DFT results

- ReI3 [P21/m], S substituting for I (site 3 of 6), 1 in 18: LDA (remark: doubtful: it includes the strain energy of another functional's geometry) energy of substitution 0.7 eV
- Ra2AuO3 [Immm], (001) face, film thickness 6.7 Å: HSE06 calculated energy band gap 0.0 eV
- Pb3Zn2S2Te3 [Cm], (010) face, film thickness 8.2 Å: PBEsol electron affinity χ 3.8 eV
- ordered Hf0.25Zr0.5Ti0.25S2 [Cm], neutral missing sulfur atom (site 6 of 8), 24-atom cell, μi = μi(pure element): r2SCAN (remark: doubtful: it includes the strain energy of another functional's geometry) E_form 3.9 eV
- BeZnCuGaSe4 [I-4]: LDA mh* (harmonic average over directions) 0.267 m_e
- BaVSnF6 [P1], neutral missing fluorine atom (site 6 of 6), supercell of 27 atoms: HISS calculated energy gap between occupied and unoccupied states 0.826 eV, net magnetic moment of the simulation cell (spin only) 10 μ_B, largest atomic spin magnetic moment 2.316 μ_B
- Ta2Nb2N5 [Cm]: r2SCAN formation energy per atom -1.3 eV atom⁻¹
- Sc5Ru4In [P4/mmm], (101) face, film thickness 9.4 Å: PBEsol work function φ 3.7 eV
- SrLa2Sn2 [P4/mbm], (100) face, film thickness 4.5 Å: AM05 DOS near EF (about ±0.2 eV) 1.195 states/eV per atom
- Hf2ZrSn2Se10 [P-1], neutral missing tin atom, 30-atom cell, μi = μi(pure element): rVV10 E_form 2.9 eV
- Pb3Zr2SnO9 [Cm]: r2SCAN formation energy per atom -2.4 eV atom⁻¹
- LaIr [P63/mmc], (10-10) face, film thickness 15.4 Å: PBEsol DOS near EF (about ±0.2 eV) 0.485 states/eV per atom
- Zr2S3 [R-3], (11-20) surface, 12.3 Å film: r2SCAN mean NN distance 2.523 angstrom, film thickness t from the outermost nuclear positions 12.26 angstrom, smallest interatomic separation 2.443 angstrom
- AuGaS2 [R-3m], (11-20) face, film thickness 7.2 Å: optB86b-vdW (remark: doubtful: it includes the strain energy of another functional's geometry) surface energy γ 0.4 J m-2
- tetragonal scheelite bismuth orthovanadate: r2SCAN+rVV10 formation energy per atom -2.2 eV atom⁻¹
- Ta2Pd3 [I4/mmm], (110) face, film thickness 6.0 Å: r2SCAN work function φ 4.4 eV
- TaNb2Si4Ge2 [P1]: WC mean atomic volume 15 A^3/atom
- WSi [P4/nmm]: mBEEF DOS near EF (about ±0.2 eV) 0.233 states/eV per atom, average electron speed at the Fermi level 4.795 10⁵ m/s
- NaHgPbSb [F-43m], bismuth on the antimony site, 1-in-8 replacement: HSE06 calculated energy gap between occupied and unoccupied states 0.000 eV
- ScMnCo2C [P2/m], iron on the cobalt site, 1-in-12 replacement: PET-OMat-S (machine-learned potential) energy of substitution 0.1 eV
- La3GeN, (100) film, thickness: approx. 10 Å, indexing: ordered cell: PBEsol+SOC work function φ 2.1 eV
- L12 AuCu3, ruthenium on the copper site, 1-in-24 replacement: HSE06 (remark: doubtful: it includes the strain energy of another functional's geometry) energy of substitution 1.6 eV
- Nb3Au [P4/mmm], Cd substituting for Au, 1 in 8: HSEsol DOS near EF (about ±0.4 eV) 0.730 states/eV per atom
- Fe5Ir [P4/mmm]: PET-OMat-S (machine-learned potential) c44 110.8 GPa, ν (Hill average) 0.263, aggregate compressional wave velocity VP 4.953 km/s, S-wave velocity of the polycrystalline material 2.810 km/s, elastic-constant Debye temperature TD 404.4 K
- Mg5In [Amm2]: SevenNet-l3i5 (machine-learned potential) formation energy per atom 0.0 eV atom⁻¹
- BaPd2SnSb [P4/nmm]: r2SCAN+SOC (remark: doubtful: it includes the strain energy of another functional's geometry) formation energy per atom -0.8 eV atom⁻¹
- PdPt3Ge2 [Pmc21]: r2SCAN+SOC DOS near EF (about ±0.4 eV) 0.201 states/eV per atom
- Pb4Se3Te [I4/mmm], neutral Pb-on-Se antisite (site 2 of 2), 40-atom cell, from the pure elements: r2SCAN (remark: doubtful) E_form 2.8 eV
- PtPd3Te8 [C2/m], phosphorus on the tellurium site (site 2 of 3), 1-in-24 replacement: PBEsol DOS near EF (about ±0.4 eV) 0.431 states/eV per atom
- Pt6AuGa [P4/mmm]: r2SCAN-L DOS near EF (about ±0.4 eV) 0.865 states/eV per atom
- Zr5TiC6 [C2/m], (100) face, film thickness 13.8 Å: r2SCAN work function φ 3.9 eV
- La2ZrO5 [Cmcm], calcium on the lanthanum site, 1-in-8 replacement: PET-OMat-S+D3(BJ) (machine-learned potential) energy of substitution 2.9 eV